DFT results

With r2SCAN, we obtain for triclinic Pd7Au4Cd (space group P-1) a net magnetization of 0.00 μB per atom.
Calculations on Mg2V2O7 (space group P-1) with r2SCAN yield a net magnetization of 0.00 μB per atom.
With r2SCAN+rVV10, we obtain for orthorhombic Y2GeAs (space group Cmcm) a net magnetization of 0.00 μB per atom.
Calculations on tetragonal Li3Cd (space group I4/mmm) with r2SCAN yield a net magnetization of 0.00 μB per atom.
Calculations on hexagonal Ba3BiN (space group P63/mmc) with rev-vdW-DF2 yield a net magnetization of 0.00 μB per atom.
With r2SCAN, we obtain for orthorhombic NbCo2B (space group Pnma) (remark: the magnetic order is undecided) a net magnetization of 0.00 μB per atom.
Calculations on orthorhombic Er7Ni2Te2 (space group Imm2) with r2SCAN+rVV10 (remark: 4f moments left out) yield a net magnetization of 0.00 μB per atom.
Calculations on monoclinic Ti3V2O9 (space group C2/c) with r2SCAN+U yield a net magnetization of 0.00 μB per atom.
With r2SCAN, we obtain for tetragonal TiCuSiAs (space group P4/nmm) a net magnetization of 0.00 μB per atom.
Calculations on tetragonal Cu2BeGeTe4 (space group I-42m) with r2SCAN+rVV10 yield a net magnetization of 0.00 μB per atom.
With HSE06, we obtain for LiMgAlMo3O12 (space group P-1) a net magnetization of 0.00 μB per atom.
With r2SCAN, we obtain for ThTaN3 (space group Pnma) a net magnetization of 0.00 μB per atom.
Calculations on tetragonal Cd4BeSe5 (space group I-4) with HSE06 yield a net magnetization of 0.00 μB per atom.
With rev-vdW-DF2, we obtain for tetragonal lithium metaborate a net magnetization of 0.00 μB per atom.
With r2SCAN+rVV10, we obtain for Mg3In2Se6 (space group R-3m) a net magnetization of 0.00 μB per atom.
With r2SCANh, we obtain for tetragonal AgIn3As2Te2 (space group P-4m2) a net magnetization of 0.00 μB per atom.
With HSE06, we obtain for dolomite calcium magnesium carbonate (space group R-3) a net magnetization of 0.00 μB per atom.
Calculations on orthorhombic iron diboride (space group Pnma) with r2SCAN+rVV10 yield a net magnetization of 0.00 μB per atom.
With r2SCAN, we obtain for hexagonal BaCu2Ga (space group P63/mmc) a net magnetization of 0.00 μB per atom.
With r2SCAN, we obtain for rhombohedral Ba2CaC6O6N6 (space group R-3) a net magnetization of 0.00 μB per atom.
Calculations on α-bismuth(III) oxide with r2SCAN yield a net magnetization of 0.00 μB per atom.
Calculations on zinc-blende GaAs (space group F-43m) with HSE06 yield a net magnetization of 0.00 μB per atom.
With r2SCAN+rVV10, we obtain for BaGaBi2 (space group C2/c) a net magnetization of 0.00 μB per atom.
With HSE06, we obtain for monoclinic AgSbTe (space group C2/m) a net magnetization of 0.00 μB per atom.